Computed values

formula	system	functional	remark	quadrupole coupling C_Q of ⁷¹Ga [MHz]
amorphous InGaZnO4 of low density (5.53 g/cm³)	Ga atom (bonded to 4 O; 3.45 Å from the defect) at an O vacancy holding one H (charge -1; as H on metal; the missing O was bonded to 2 In and 1 Ga; nearest metals Ga at 2.0 Å, In at 2.6 Å, In at 2.9 Å, Ga at 2.9 Å and Zn at 3.3 Å)	LAK on r2SCAN geometries	such values missed their lab check; a learned potential made the glass; metals trap two of the electrons, and in HSE06 such forms are almost never as stable as charge +1	10.1